Bi2FeO6 (space group P42/mnm), Sn-on-Bi substitution (Sn_Bi), 1 in 8; r²SCAN; density of states within about 0.4 eV of the Fermi level 0.308 states/eV per atom; spin polarisation near the Fermi level 9.93 %; net spin moment of the cell 10.68 μB; largest spin moment on one atom 2.880 μB
Au2Nb (space group Cmcm), Cu-on-Au substitution (Cu_Au), 1 in 24; r²SCAN; density of states within about 0.4 eV of the Fermi level 0.546 states/eV per atom
Al2Mo3Ta3C4 (space group P-3m1), neutral missing Ta atom (v_Ta) (3-fold site), 48-atom cell; HLE17 (remark: doubtful: the cells may differ in a second way, such as a distortion that only some of them made, so their differences needn't come from the stated change); density of states within about 0.4 eV of the Fermi level 0.488 states/eV per atom
Cu4PtNb (space group F-43m); HISS; density of states within about 0.4 eV of the Fermi level 0.339 states/eV per atom